Computed values

Crystal & Space group & Theory & Formation energy from the elements [eV per atom] \\
\hline
BaZr$_4$Si$_2$ & P4/mmm, No. 123 & r²SCAN & -0.41 \\